First-principles data

gaseous carbon monoxide (CO), O atom (bonded to C), in the isolated-molecule limit / PBEsol ΔSCF on r2SCAN+rVV10 geometries / core-level O 1s binding energy (from the vacuum level, calibrated to one measured line): 542.74 eV / core-level O 1s binding-energy shift (relative to O bonded to 2 H in gaseous H2O): 2.84 eV
amorphous In-Ga oxide (In:Ga = 1:2), O atom (bonded to 2 In and 2 Ga; 3.42 Å from the defect) at an O vacancy holding one H (charge -1; as H on metal; the missing O was bonded to 4 In; nearest metals In at 2.0 Å, In at 2.1 Å, In at 2.2 Å, In at 2.8 Å and Ga at 3.3 Å) / r²SCAN (remark: such values missed their lab check; a learned potential made the glass; metals trap two of the electrons, and in HSE06 such forms are almost never as stable as charge +1) / quadrupole coupling C_Q of ¹⁷O: 3.12 MHz / field-gradient asymmetry η: 0.81
a-SiO$_{2}$ (4.1 OH/nm²), reaction [CHO2]* + Hf(NMe2)4 → NMe2* + [CHO2]Hf(NMe2)3 (Hf(NMe2)4 = tetrakis(dimethylamido)hafnium) at a full inhibitor layer of HCOOH (bound by HCOOH + OH* → CHO2* + H2O; 4.1 per nm²), less one molecule per cell,, 1.45 nm² surface unit cell, gas-phase pressure of 10 Pa / transition-state theory on ωB97M-V//r2SCAN+rVV10 (remark: not checked against measurements; a higher saddle may lie on the way; one patch of a glass that a learned potential made; the slab has a lower form; with estimated vibrations) / log10 of the rate constant of the reaction from the adsorbed state in s⁻¹ (250 °C): 4.9
*SiFI → *SiF + *I on NiSi$_{2}$(111) (Si-terminated) / RPBE//rev-vdW-DF2 (remark: no saddle, as the path falls straight to the products; the top lies below the separated reactants or products) / energy of the proposed path's top above the adsorbed reactant: -0.01 eV
hydroxylated α-Al2O3(0001), with 15.3 bridging OH per nm², reaction O-H* + Hf(NEt2)4 → O-Hf(NEt2)3* + HNEt2 (first ligand exchange), 1.37 nm² cell / rev-vdW-DF2//r2SCAN+rVV10 (remark: r2SCAN+rVV10 missed its lab check on barriers; a higher saddle may lie on the way) / activation barrier (from the adsorbed state): 0.74 eV / transition-state energy (relative to the separated reactants): -0.26 eV / reverse barrier (from the adsorbed products): 0.02 eV
unimolecular decomposition of FeH(CO)$_{2}$(g) to Fe(CO)$_{2}$(g) and H(g) / CCSD(T)//ωB97X-D3(BJ) (remark: not checked against measurements; a ground state's spin is unsure; spin-contaminated) / bond dissociation energy at 0 K: 2.22 eV
Zn-V co-doped wurtzite AlN with 8.33% Zn and 4.17% V on the cation sites, σ = 0, single SQS configuration, Al$_{42}$Zn$_{4}$V$_{2}$N$_{48}$ / DFT-LDA (remark: not checked against measurements) / lattice constant a: 3.101 Å / lattice constant c: 4.966 Å
TiOBr + Br⁺ + 2e⁻ channel in the electron ionization of gas-phase TiOBr$_{2}$ / PBE0-D3(BJ)//ωB97X-D3(BJ) (remark: not checked against measurements) / thermochemical threshold energy at 0 K: 15.56 eV
2×1-reconstructed Si(100) with both atoms of each dimer terminated by one H apiece, tricarbonyl(2,3-dimethylbutadiene)ruthenium adsorbed, 1.18 nm² surface unit cell / transition-state theory on r2SCAN+rVV10 (remark: not checked against measurements) / log10 of the rate constant of molecular desorption in s⁻¹ (150 °C): 12.5
the reaction Ru(acac)2(CO)2* + O* → Ru(acac)(CO)2* + CH3C(O)2CHC(CH3)O* on Ru(10-15), acac: acetylacetonate / harmonic transition-state theory on r2SCAN+rVV10//rev-vdW-DF2 (remark: the same calculation in rev-vdW-DF2 missed its lab check on barriers; a much lower path may exist; DFT didn't follow the whole path) / log10 of the forward rate constant in s⁻¹ (200 °C, per site at unit coverages): -2.8 / log10 of the forward rate constant in s⁻¹ (300 °C, per site at unit coverages): -0.1 / log10 of the forward rate constant in s⁻¹ (400 °C, per site at unit coverages): 1.8 / log10 of the backward rate constant in s⁻¹ (300 °C, per site at unit coverages): -18.0
AlN in the NaCl (B1) structure containing 8.33% calcium and 4.17% vanadium on the metal sites, σ = 0, single SQS configuration, Al$_{42}$Ca$_{4}$V$_{2}$N$_{48}$ / r²SCAN (remark: the same calculation in r2SCAN+rVV10 missed its lab check) / energy relative to the wurtzite phase: 376.8 meV per formula unit
aqueous conversion of [Cu(C6H5O7)(H2O)3]⁻ (octahedral, doublet, ligand bound by 1 alcohol OH and 2 carboxyl O, protonated at coordinated alcohol O) to [Cu(C6H5O7)(H2O)2]⁻ (square pyramidal, doublet, ligand bound by 1 alcohol OH and 2 carboxyl O, protonated at coordinated alcohol O), balanced by liquid water; ligand, in any protonation state: citrate / PBE0-D3(BJ)/SMD//B3LYP-D4 with no outer waters (remark: not checked against measurements) / standard Gibbs energy change at 25 °C: -4.8 kJ/mol
SiO$_{2}$/Si(001), O atom (bonded to 2 Si at 1.64 to 1.66 Å with an angle of 134°; 2.7 Å from the defect's centre; 3.1 Å into the amorphous SiO2 from the interface) at an O vacancy (charge 0; 5.3 Å into the amorphous SiO2 from the interface) in a stack / r2SCAN ΔSCF on HSE06 geometries (remark: atoms' shifts narrowly missed their lab check; one small model of the interface) / core-level O 1s binding-energy shift (relative to the mean line inside the amorphous SiO2 without the defect): -0.52 eV
carbon (C) in Fd-3m, No. 227, Co$_{\mathrm{C}}$ / HSE / distance from the Co atom to its nearest neighbour, C (charge -2): 1.77 Å / displacement of the Co atom from the lattice site (charge -2): 0.00 Å
gas-phase reaction RhCp(cod) + NH3 → Rh(NH2)(cod) + CpH, cod: 1,5-cyclooctadiene / transition-state theory on PBE0-D3(BJ) (remark: not checked against measurements; the saddle lies below the separated products; the barrier from the reactants' complex may be much higher) / log10 of the rate per molecule in s⁻¹ under 100 Pa of the co-reactant (200 °C): -14.2 / log10 of the rate per molecule in s⁻¹ under 100 Pa of the co-reactant (300 °C): -11.3 / log10 of the rate per molecule in s⁻¹ under 100 Pa of the co-reactant (400 °C): -9.3
ClF3 adsorbed on Ge(100)-(2×1), with one H on each dimer atom, coverage 0.78 per nm², reacted: split into FCl (on H) and 2 × F (on Ge), 2 Cl-F bonds opened / rev-vdW-DF2//r2SCAN+rVV10 (remark: not checked against measurements; other products may be lower) / reactive adsorption energy from the gas (negative if exothermic): -4.93 eV
reaction Pt(cod)* → Pt(cyclo[CH2CH2CHCHCH2CHCHCH])* + H* on Si-terminated PtSi(011) (axes b < a < c), cod: 1,5-cyclooctadiene / optB88-vdW//rev-vdW-DF2 (remark: the same calculation in rev-vdW-DF2 missed its lab check) / activation barrier from the adsorbed reactant: 1.12 eV
amorphous indium gallium oxide with an atomic In:Ga ratio of 1:1, In atom (bonded to 5 O; 3.71 Å from the defect) at an O vacancy (charge +2; the missing O was bonded to 1 In and 2 Ga; nearest metals Ga at 1.7 Å, Ga at 1.8 Å, In at 2.1 Å, Ga at 3.0 Å and Ga at 3.2 Å) / r²SCAN (remark: such values missed their lab check, which had only other elements; a learned potential made the glass) / quadrupole coupling C_Q of ¹¹⁵In: 272 MHz / field-gradient asymmetry η: 0.86
SiCl$_{3}$I* dissociation to SiCl$_{3}$* + I* over the hexagonal MoSi$_{2}$(10-11) surface with Si termination / harmonic transition-state theory on RPBE//rev-vdW-DF2 (remark: the surface itself rearranges) / log10 of the backward rate constant in s⁻¹ (300 °C, per site at unit coverages): 2.2
B-tantalum pentoxide, W$_{\mathrm{Ta}}$ / r2SCAN with HSE06 band edges (remark: spin-orbit coupling matters here, and is left out; less sure for a partly filled d or f shell; a charge may not be stable; the host's gap is unsure) / transition level above valence band (0/-1): 4.03 eV / transition level below conduction band (0/-1): 0.71 eV / transition level above valence band (-1/-2): 4.24 eV / transition level below conduction band (-1/-2): 0.50 eV / transition level above valence band (-2/-3): 4.55 eV / transition level below conduction band (-2/-3): 0.19 eV
F_O defect in a-Ga-Zn-O (Ga/Zn = 1/5), mean over sites, Fermi level at the conduction band minimum, against ½F$_{2}$ and ½O$_{2}$ / HSE06 (relaxed in HSE06) (remark: a learned potential made the glass; not checked against measurements) / formation energy (charge +1): -0.49 eV
La-doped polar orthorhombic Hf$_{0.5}$Zr$_{0.5}$O$_{2}$ (Pca2₁) with La on 6.25% of cation sites and charge-compensating vacancies on 1.56% of O sites, epitaxially strained to the (111) plane of the polar phase at -3% biaxial strain, in its own lowest-energy orientation, single Hf$_{15}$Zr$_{15}$La$_{2}$O$_{63}$ SQS / r2SCAN+rVV10 / volume per cation site: 33.25 Å³ / mean in-plane stress (positive if tensile): -11.5 GPa
gaseous CrMe⁻, quintet, anion of: methylchromium / ωB97M-V//ωB97X-D3(BJ) / electronic energy of the septet relative to the quintet: 0.31 eV
the gas-phase reaction Se(OEt)2 → Se(OEt) + OEt / a collision-limit estimate on r2SCAN-D4//PBE0-D3(BJ) (remark: not checked against measurements) / log10 of an upper bound on the high-pressure rate constant in s⁻¹ (200 °C): -4.2 / log10 of an upper bound on the high-pressure rate constant in s⁻¹ (300 °C): 0.1 / log10 of an upper bound on the high-pressure rate constant in s⁻¹ (400 °C): 3.1
Li$_{2}$Sb in P-62c, No. 190, geometry optimized at the r²SCAN level / HSE06 + Boltzmann transport with a constant mean free path (remark: the same calculation in r2SCAN missed its lab check; this method found a gap on its coarse mesh, which may be false; may not be converged; so anisotropic that a polycrystal's value can lie far from the mean) / apparent carrier density from the size of the mean Hall coefficient at 295 K: 1.23 ×10²² cm⁻³ / Hall mobility at 295 K per nm of mean free path: 0.881 cm²/(V s)
single interstitial Sb atom in a-W$_{2}$N, initially placed in the largest voids and relaxed, averaged over sites / PBEsol on r2SCAN geometries (remark: the same calculation in r2SCAN missed its lab check; a learned potential made the glass; other atoms move most in some hops; the glass settled further at some sites; single hops understate the barrier to diffusion) / barrier of the easiest single hop: 2.69 eV / solution energy at the easiest hop's saddle (against bulk Sb): 2.77 eV
the reaction CCC(C)O* → CCO* + C2* on Mo(321) / harmonic transition-state theory on optB88-vdW//rev-vdW-DF2 (remark: the same calculation in rev-vdW-DF2 missed its lab check on barriers) / log10 of the forward rate constant in s⁻¹ (200 °C): 10.5 / log10 of the forward rate constant in s⁻¹ (300 °C): 11.0 / log10 of the forward rate constant in s⁻¹ (400 °C): 11.4 / log10 of the backward rate constant in s⁻¹ (300 °C, per site at unit coverages): 5.8
reaction Ta(N(CH3)2)5(NH3)* → Ta(N(CH3)2)5* + NH3* on N-terminated ε-TaN(10-11) / harmonic transition-state theory on rev-vdW-DF2 (remark: this method missed its lab check on barriers) / log10 of the forward rate constant in s⁻¹ (200 °C): 12.1 / log10 of the forward rate constant in s⁻¹ (300 °C): 12.3 / log10 of the forward rate constant in s⁻¹ (400 °C): 12.4 / log10 of the backward rate constant in s⁻¹ (300 °C, per site at unit coverages): -8.2
the gas-phase reaction ZnCl(NHiPr) → ZnHCl + HN=CMe2 / PBE0-D3(BJ) (remark: not checked against measurements) / reaction enthalpy at 298 K: 88.7 kJ/mol / reaction entropy at 298 K and 1 bar: 152 J/(mol K)
initially bare Si0.5Ge0.5(100), with buckled dimers (p(2×2)), after adsorbing 1.6 F per nm², reaction HF(g) → F(surface) + 1/2 H2(g), surface unit cell of 1.23 nm² / r2SCAN+rVV10 (remark: this method missed its lab check on metals; one random arrangement of the alloy) / mean reaction energy (from zero up to this coverage): -1.81 eV
wurtzite AlN with Mg on 25% of the cation sites and W on 8.33% of the cation sites, stress-free, one quasi-random Al32Mg12W4N48 cell, single domain / r2SCAN+rVV10 (remark: not checked against measurements) / elastic constant C11: 301 GPa / elastic constant C12: 121 GPa / elastic constant C13: 105 GPa / elastic constant C33: 247 GPa / elastic constant C44: 93 GPa
amorphous mixed oxide of indium, gallium and zinc in the atomic proportions 1:1:2, O atom (bonded to 1 Ga and 2 Zn; to 1 Ga and 3 Zn without the defect; 3.53 Å from the defect) at interstitial H (charge +1; as a hydroxyl; nearest metals Zn at 2.3 Å, Zn at 2.6 Å, Zn at 2.6 Å, In at 2.7 Å and In at 2.8 Å) / LAK on r2SCAN geometries (remark: such values missed their lab check; a learned potential made the glass) / quadrupole coupling C_Q of ¹⁷O: -5.32 MHz